In the lab, ZrO2 (monoclinic, P21/c) shows a density of 5.7 g/cm³ (given as specific gravity). With DFT (PBE), we obtain for rutile-type ZrO2 a calculated density of 5.212 g cm⁻³, an average nearest-neighbor distance ⟨d_NN⟩ of 2.117 Å, an a-axis lattice constant of 4.903 Å, a lattice parameter c of 3.266 Å and a smallest separation between any zirconium atom and another atom of 2.117 Å.

Calculations on tetragonal CsKWF6 [No. 129] with DFT-LDA yield a calculated density of 5.275 g cm⁻³, an average nearest-neighbor distance ⟨d_NN⟩ of 2.167 Å, an a-axis lattice constant of 5.988 Å and a lattice parameter c of 8.250 Å.

With DFT (PBE), we obtain for monoclinic Mg2Sn2SiO8 [No. 12] a calculated density of 4.803 g cm⁻³, an average nearest-neighbor distance ⟨d_NN⟩ of 1.932 Å, an a-axis lattice constant of 12.06 Å, a unit cell dimension b of 3.088 Å, a lattice parameter c of 9.763 Å and an interaxial angle β in the conventional cell of 122.8 degrees.

With DFT (PBE), we obtain for tetragonal Fe2RhCoAl4 [No. 123] a calculated density of 6.478 g cm⁻³, an average nearest-neighbor distance ⟨d_NN⟩ of 2.490 Å, an a-axis lattice constant of 5.829 Å, a lattice parameter c of 2.878 Å and an avg. NN distance at the Fe site (8 neighbors) of 2.514 Å.

Measurements on ZnTe (P63mc) find a = 4.31, c = 7.09 Å (wurtzite, 298 K). Measurements on ZnTe (zinc blende, F-43m) find a density of 5.54 g/cm³. With DFT (PBEsol), we obtain for wurtzite ZnTe a calculated density of 5.731 g cm⁻³, an average nearest-neighbor distance ⟨d_NN⟩ of 2.627 Å, an a-axis lattice constant of 4.281 Å, a lattice parameter c of 7.046 Å and an avg. NN distance at the Zn site (4 neighbors) of 2.628 Å.

Calculations on monoclinic Ga3AlP4 [No. 8] with DFT (PBEsol) yield a calculated density of 3.700 g cm⁻³, an average nearest-neighbor distance ⟨d_NN⟩ of 2.355 Å, an a-axis lattice constant of 14.29 Å, a unit cell dimension b of 3.841 Å, a lattice parameter c of 6.650 Å and an interaxial angle β in the conventional cell of 117.7 degrees.

Calculations on rhombohedral LiSr3TaO6 [No. 167] with DFT (PBE) yield a calculated density of 5.711 g cm⁻³, an average nearest-neighbor distance ⟨d_NN⟩ of 2.167 Å, an a-axis lattice constant of 9.888 Å, a lattice parameter c of 11.27 Å and an avg. NN distance at the Ta site (6 neighbors) of 2.011 Å.

Calculations on orthorhombic MnNiS2 [No. 74] with DFT-LDA yield a calculated density of 5.669 g cm⁻³, an average nearest-neighbor distance ⟨d_NN⟩ of 2.331 Å, an a-axis lattice constant of 6.646 Å, a unit cell dimension b of 9.405 Å and a lattice parameter c of 6.664 Å.